Relaxed structures from a DFT study of Ni substituting for Ti at the coincidence interface of C54 TiSi2(001) with Si-terminated 3C-SiC(111)

They can include metastable forms and reference structures, such as a clean host or a free molecule. Learned potentials proposed many of the starting structures, and made any amorphous part.

A slab (C28NiSi70Ti20, net moment 1 μB), relaxed in r2SCAN with the first 23 atoms held:
119
Lattice="7.1153 4.1324 0 -7.1577 4.1324 0 0 0 36.32" pbc="T T F"
Si 2.013 2.316 14.02
Si -1.06 2.913 13.993
Si 0.956 5.28 13.977
Si -2.12 5.855 14.02
Si -0.066 8.226 14.012
Si -4.133 3.515 14.056
Si 4.022 4.667 14.057
C -3.802 5.279 14.547
C 0.277 1.771 14.618
C -0.731 4.649 14.614
C -2.76 2.281 14.693
C 5.426 3.492 14.686
C 2.333 4.121 14.692
C 1.263 7.054 14.693
Ti -1.344 1.059 16.422
Si 0.933 2.021 16.514
Si -1.376 4.418 16.481
Ti 0.907 5.341 16.52
Si -3.173 2.805 16.6
Si 2.775 3.618 16.587
Si -6.112 3.726 16.58
Si -1.448 6.82 16.588
Ti -3.806 5.271 16.728
Si 2.005 2.318 6.502
Si -1.057 2.916 6.504
Si -4.112 3.499 6.499
Si 4.035 4.677 6.501
Si 0.969 5.273 6.504
Si -2.089 5.854 6.5
Si -0.063 8.226 6.503
C 0.304 1.733 7.103
C -2.753 2.316 7.102
C 5.397 3.494 7.097
C 2.332 4.092 7.099
C -0.728 4.682 7.11
C -3.79 5.271 7.101
C 1.301 7.046 7.101
Si 0.304 1.729 9.001
Si -2.756 2.318 8.999
Si 5.394 3.498 8.995
Si 2.331 4.09 8.997
Si -0.733 4.682 9.002
Si -3.792 5.273 8.999
Si 1.302 7.044 9
C -1.395 1.134 9.616
C 3.695 2.912 9.617
C 0.629 3.503 9.614
C -2.433 4.091 9.619
C -5.487 4.682 9.621
C 2.664 5.857 9.62
C -0.396 6.454 9.614
Si -1.398 1.134 11.506
Si 3.695 2.909 11.511
Si 0.625 3.494 11.5
Si -2.439 4.093 11.512
Si -5.484 4.683 11.516
Si 2.671 5.859 11.511
Si -0.405 6.46 11.501
C 1.986 2.336 12.121
C -1.083 2.905 12.113
C -4.131 3.482 12.143
C 0.964 5.272 12.117
C -2.089 5.87 12.121
C -0.07 8.229 12.126
C 4.029 4.672 12.152
Ti -0.23 3.203 18.559
Si -0.167 0.468 18.716
Si -2.61 1.713 18.68
Ti -4.898 3.18 18.686
Ti 4.453 3.221 18.678
Si 2.184 4.676 18.694
Si -0.288 5.942 18.738
Si 2.1 1.778 18.828
Si -2.56 4.634 18.83
Si -0.261 1.813 20.803
Ti -2.6 3.169 20.847
Si -0.192 4.584 20.807
Ti 2.15 3.231 20.854
Si -4.972 4.569 20.867
Si 4.579 4.586 20.863
Si 2.091 5.946 20.863
Si -2.641 5.971 20.866
Ti -0.246 7.336 20.86
Ti 0.969 1.141 22.977
Si -1.369 2.535 22.973
Si 3.367 2.535 22.983
Si -3.815 3.872 22.982
Si 0.913 3.859 22.973
Si 5.684 3.871 22.976
Ti -1.421 5.261 22.971
Ti 3.332 5.263 22.998
Si 0.982 6.666 22.977
Ti -1.401 1.134 25.091
Si -3.772 2.534 25.127
Si 0.997 2.548 25.122
Si -6.204 3.86 25.109
Si -1.422 3.86 25.105
Si 3.311 3.864 25.138
Ti -3.802 5.274 25.105
Ti 0.967 5.259 25.09
Si -1.42 6.664 25.112
Si -0.263 5.917 27.122
Si -0.12 0.556 27.206
Si -2.606 1.782 27.204
Si -2.642 4.487 27.191
Si 2.093 1.786 27.274
Ti 4.513 3.127 27.315
Ti -4.988 3.244 27.324
Ti -0.234 3.175 27.333
Si 2.118 4.608 27.269
Ni -1.515 5.438 28.899
Si -0.181 7.344 29.104
Si 4.47 4.691 29.285
Si -3.871 5.207 29.277
Ti -2.555 3.057 29.378
Ti 2.121 3.275 29.414
Si 2.162 5.857 29.364
Si -0.23 1.701 29.524
Si -0.164 4.037 29.932

A slab (C28NiSi70Ti20, net moment 7 μB), relaxed in r2SCAN with the first 23 atoms held:
119
Lattice="7.1153 4.1324 0 -7.1577 4.1324 0 0 0 36.32" pbc="T T F"
Si 2.013 2.316 14.02
Si -1.06 2.913 13.993
Si 0.956 5.28 13.977
Si -2.12 5.855 14.02
Si -0.066 8.226 14.012
Si -4.133 3.515 14.056
Si 4.022 4.667 14.057
C -3.802 5.279 14.547
C 0.277 1.771 14.618
C -0.731 4.649 14.614
C -2.76 2.281 14.693
C 5.426 3.492 14.686
C 2.333 4.121 14.692
C 1.263 7.054 14.693
Ti -1.344 1.059 16.422
Si 0.933 2.021 16.514
Si -1.376 4.418 16.481
Ti 0.907 5.341 16.52
Si -3.173 2.805 16.6
Si 2.775 3.618 16.587
Si -6.112 3.726 16.58
Si -1.448 6.82 16.588
Ti -3.806 5.271 16.728
Si 2.005 2.319 6.497
Si -1.055 2.909 6.499
Si -4.116 3.5 6.497
Si 4.033 4.681 6.497
Si 0.971 5.271 6.498
Si -2.091 5.861 6.494
Si -0.061 8.222 6.499
C 0.308 1.728 7.105
C -2.754 2.319 7.103
C 5.396 3.499 7.1
C 2.334 4.09 7.102
C -0.729 4.681 7.101
C -3.789 5.272 7.102
C 1.302 7.042 7.105
Si 0.305 1.727 9.002
Si -2.756 2.319 8.999
Si 5.393 3.499 8.996
Si 2.332 4.089 8.998
Si -0.733 4.682 8.997
Si -3.791 5.272 8.999
Si 1.302 7.042 9.001
C -1.395 1.135 9.617
C 3.696 2.911 9.618
C 0.629 3.503 9.613
C -2.432 4.092 9.618
C -5.486 4.681 9.623
C 2.664 5.856 9.621
C -0.397 6.453 9.613
Si -1.398 1.135 11.507
Si 3.695 2.909 11.511
Si 0.625 3.495 11.499
Si -2.438 4.093 11.511
Si -5.484 4.683 11.517
Si 2.671 5.859 11.512
Si -0.405 6.46 11.5
C 1.986 2.336 12.121
C -1.083 2.905 12.113
C -4.131 3.482 12.143
C 0.964 5.272 12.117
C -2.089 5.87 12.121
C -0.07 8.229 12.125
C 4.029 4.672 12.152
Ti -0.231 3.202 18.559
Si -0.168 0.466 18.716
Si -2.611 1.712 18.68
Ti -4.899 3.178 18.685
Ti 4.453 3.22 18.678
Si 2.184 4.674 18.694
Si -0.289 5.941 18.738
Si 2.099 1.777 18.828
Si -2.561 4.632 18.83
Si -0.261 1.811 20.803
Ti -2.6 3.167 20.847
Si -0.192 4.582 20.807
Ti 2.15 3.229 20.854
Si -4.972 4.567 20.867
Si 4.579 4.584 20.863
Si 2.091 5.944 20.863
Si -2.641 5.969 20.866
Ti -0.246 7.334 20.86
Ti 0.969 1.139 22.978
Si -1.369 2.533 22.973
Si 3.368 2.533 22.983
Si -3.815 3.87 22.982
Si 0.913 3.857 22.973
Si 5.684 3.868 22.976
Ti -1.421 5.259 22.971
Ti 3.332 5.261 22.998
Si 0.982 6.664 22.977
Ti -1.401 1.132 25.091
Si -3.771 2.532 25.128
Si 0.997 2.546 25.122
Si -6.203 3.858 25.109
Si -1.421 3.858 25.106
Si 3.311 3.861 25.138
Ti -3.802 5.272 25.106
Ti 0.967 5.257 25.09
Si -1.42 6.662 25.112
Si -0.262 5.916 27.122
Si -0.119 0.556 27.206
Si -2.604 1.781 27.204
Si -2.64 4.486 27.192
Si 2.095 1.785 27.274
Ti 4.514 3.126 27.315
Ti -4.986 3.243 27.325
Ti -0.232 3.174 27.334
Si 2.12 4.607 27.27
Ni -1.514 5.437 28.9
Si -0.18 7.343 29.104
Si 4.471 4.69 29.285
Si -3.869 5.206 29.278
Ti -2.554 3.056 29.379
Ti 2.123 3.275 29.415
Si 2.163 5.856 29.364
Si -0.229 1.699 29.524
Si -0.163 4.035 29.932

A slab (C28NiSi70Ti20, net moment 7 μB), relaxed in r2SCAN with the first 23 atoms held:
119
Lattice="7.1153 4.1324 0 -7.1577 4.1324 0 0 0 36.32" pbc="T T F"
Si 2.013 2.316 14.02
Si -1.06 2.913 13.993
Si 0.956 5.28 13.977
Si -2.12 5.855 14.02
Si -0.066 8.226 14.012
Si -4.133 3.515 14.056
Si 4.022 4.667 14.057
C -3.802 5.279 14.547
C 0.277 1.771 14.618
C -0.731 4.649 14.614
C -2.76 2.281 14.693
C 5.426 3.492 14.686
C 2.333 4.121 14.692
C 1.263 7.054 14.693
Ti -1.344 1.059 16.422
Si 0.933 2.021 16.514
Si -1.376 4.418 16.481
Ti 0.907 5.341 16.52
Si -3.173 2.805 16.6
Si 2.775 3.618 16.587
Si -6.112 3.726 16.58
Si -1.448 6.82 16.588
Ti -3.806 5.271 16.728
Si 2.005 2.319 6.498
Si -1.055 2.908 6.499
Si -4.116 3.5 6.498
Si 4.033 4.68 6.498
Si 0.972 5.271 6.499
Si -2.091 5.861 6.495
Si -0.061 8.221 6.5
C 0.308 1.728 7.106
C -2.754 2.319 7.104
C 5.396 3.499 7.101
C 2.334 4.09 7.103
C -0.728 4.681 7.101
C -3.789 5.272 7.103
C 1.303 7.042 7.105
Si 0.305 1.727 9.002
Si -2.756 2.319 9
Si 5.394 3.499 8.996
Si 2.332 4.089 8.999
Si -0.733 4.682 8.997
Si -3.791 5.272 8.999
Si 1.302 7.042 9.002
C -1.395 1.135 9.617
C 3.696 2.911 9.618
C 0.629 3.502 9.613
C -2.432 4.092 9.618
C -5.486 4.68 9.623
C 2.665 5.856 9.621
C -0.397 6.453 9.614
Si -1.398 1.135 11.507
Si 3.695 2.909 11.511
Si 0.625 3.494 11.499
Si -2.438 4.093 11.511
Si -5.484 4.683 11.517
Si 2.671 5.859 11.512
Si -0.405 6.46 11.5
C 1.986 2.336 12.121
C -1.083 2.905 12.113
C -4.13 3.482 12.143
C 0.964 5.272 12.117
C -2.089 5.869 12.121
C -0.07 8.229 12.125
C 4.029 4.672 12.152
Ti -0.231 3.202 18.562
Si -0.168 0.463 18.714
Si -2.614 1.707 18.678
Ti -4.9 3.177 18.686
Ti 4.454 3.219 18.678
Si 2.185 4.674 18.695
Si -0.287 5.94 18.738
Si 2.102 1.778 18.83
Si -2.563 4.637 18.831
Si -0.26 1.809 20.801
Ti -2.598 3.164 20.838
Si -0.196 4.584 20.812
Ti 2.148 3.233 20.859
Si -4.977 4.565 20.864
Si 4.584 4.584 20.859
Si 2.096 5.942 20.863
Si -2.639 5.971 20.868
Ti -0.244 7.331 20.859
Ti 0.965 1.136 22.974
Si -1.364 2.544 22.959
Si 3.369 2.531 22.982
Si -3.815 3.872 22.961
Si 0.913 3.875 22.988
Si 5.683 3.851 22.972
Ti -1.422 5.263 22.98
Ti 3.338 5.259 22.992
Si 0.986 6.652 22.983
Ti -1.387 1.116 25.056
Si -3.784 2.548 25.099
Si 0.997 2.55 25.111
Si -6.205 3.844 25.09
Si -1.45 3.854 25.11
Ti -3.817 5.263 25.089
Ti 0.954 5.272 25.141
Si 3.316 3.862 25.152
Si -1.402 6.658 25.164
Si -2.584 1.804 27.095
Si -0.11 0.595 27.181
Si 2.095 1.76 27.244
Si -2.579 4.647 27.188
Ti -4.975 3.168 27.302
Ti -0.247 3.179 27.336
Si 2.087 4.487 27.267
Si -0.299 5.824 27.275
Ti 4.485 3.163 27.36
Ni -2.565 3.149 28.901
Si 0.007 7.398 29.044
Si 3.25 5.429 29.119
Si -4.136 4.826 29.249
Si -0.954 1.481 29.418
Ti 2.267 3.109 29.408
Ti -1.687 5.573 29.443
Si -0.263 3.57 30.041
Si 4.807 3.773 30.068
